First-principles data

Formula	Space group	Case	Method	Remark	Lattice thermal conductivity at 300 K (1e17 defects/cm³) [W/(m K)]	Lattice thermal conductivity at 300 K (1e18 defects/cm³) [W/(m K)]	Lattice thermal conductivity at 300 K (1e19 defects/cm³) [W/(m K)]	Lattice thermal conductivity at 300 K (1e20 defects/cm³) [W/(m K)]
3C-SiC	F-43m	Zr on C's site, neutral, Zr relaxed off the site, like an interstitial beside a vacancy	PBEsol (partly with r²SCAN force constants) + T-matrix and Boltzmann transport	the same calculation in r2SCAN missed its lab check; may not be converged in the phonon mesh; from a small supercell, whose images affect the defect strongly	479	448	318	129